Compound  Theory  Volume per atom [Å3/atom]
C11b HfPd2  N12  16.6